Calculated properties

LDA predicts that the (001) face of cubic CsO$_{4}$Cl [F$\bar{4}$3m] (slab thickness = 16.2 Å) has an electron affinity χ of 1.91 eV.
PBEsol predicts that the (10$\bar{1}$0) face of TiMoN$_{2}$ [P$\bar{3}$m1] (slab thickness = 9.8 Å) has a mean distance to the closest neighbouring atom of 2.076 Å, a film thickness measured between the outermost atomic centers of 8.599 Å and a shortest interatomic distance of 1.970 Å.
PW91 gives the (11$\bar{2}$0) face of titanium monosulfide (TiS) [P$\bar{6}$m2] (slab thickness = 8.0 Å) a near-Fermi-level density of states (DOS, window half-width ≈ 0.2 eV) of 0.900 states/eV per atom.
PBEsol gives a silicon-for-gallium substitution (next to 1 N) in Ga$_{2}$NP [P3m1] (x_Si = 5.56%) a near-Fermi-level density of states (DOS, window half-width ≈ 0.4 eV) of 0.059 states/eV per atom.
PBE predicts that a magnesium-for-lithium substitution in LiSr$_{2}$CoN$_{2}$ [P4$_{2}$/mnm] (1 out of 4) (remark: doubtful: the moment doesn't fit the electron count, so bands are partly filled on this k-mesh) has a calculated E$_{gap}$ (HOMO-LUMO) of 0.000 eV and a calculated largest E$_{g}$ near the Fermi energy of 0.217 eV.
PET-OMat-S+D3(BJ) (machine-learned potential) gives a lead-for-gold substitution in Ba$_{2}$AgAuBi$_{2}$ [P$\bar{6}$m2] (1 out of 4) a substitution energy of 1.06 eV.
PBE gives the neutral fluorine interstitial in Mg$_{4}$CdO$_{5}$ [R$\bar{3}$m] (40-atom supercell) a largest host-atom relaxation distance of 1.841 Å.
PBE+D4 predicts that a two-dimensional crystal of In$_{2}$TeSe [R3m] (1-layer-thick film) (remark: doubtful) has an ionization energy of 5.29 eV.
PBE predicts that the (001) face of rock-salt aluminum arsenide [Fm$\bar{3}$m] (slab thickness = 15.9 Å) has a mean distance to the closest neighbouring atom of 2.587 Å, a film thickness measured between the outermost atomic centers of 13.60 Å and a shortest interatomic distance of 2.561 Å.
PBE predicts that a neutral Al-on-Mg antisite (next to 4 Al, 2 In and 6 Mg) in Mg2AlIn [P2/m] (32-atom cell, from the pure elements) (remark: doubtful: it includes the strain energy of another functional's geometry) has a formation enthalpy of 0.22 eV.
LDA gives the (10-11) surface of RhCo [R-3m] (9.0 Å film) (remark: doubtful: it includes the strain energy of another functional's geometry) a γ$_{surf}$ of 2.68 J/m2.
PBE predicts that the (11$\bar{2}$0) face of NbMoN$_{2}$ [P$\bar{6}$m2] (slab thickness = 5.9 Å) has a calculated E$_{g}$ of 0.00 eV.